DFT results

## amorphous SiO2 with 4.1 OH/nm², reaction O-H* + SiH3(nBu) → O-SiH2(nBu)* + H2 (SiH3(nBu) = butylsilane), cell footprint 1.45 nm²
ωB97M-V//r2SCAN+rVV10 results
remark: r2SCAN+rVV10 missed its lab check on barriers; one patch of a glass that a learned potential made; the slab has a lower form
activation barrier (from the adsorbed state): 1.74 eV
transition-state energy (relative to the separated reactants): 0.98 eV

## Si(100)-(2×1), with one H on each dimer atom, reaction BCl3 → BCl2* + Cl*, 1.18 nm² cell
r2SCAN+rVV10 results
remark: this method missed its lab check on barriers
activation barrier (from the adsorbed state): 1.90 eV
transition-state energy (relative to the separated reactants): 1.64 eV

## clean Si(001)-(2×1), reaction SiH2Cl2(g) → SiHCl2* + H* (dissociative adsorption) at the two atoms of one dimer (bare Ge and bare Ge), cell cross-section 2.36 nm² parallel to the surface
rev-vdW-DF2//r2SCAN+rVV10 results
remark: r2SCAN+rVV10 missed its lab check on barriers
activation barrier (from the adsorbed state): 0.63 eV
transition-state energy (relative to the separated reactants): 0.20 eV
reverse barrier: 1.64 eV
overall barrier (largest rise from any state to a later one): 0.63 eV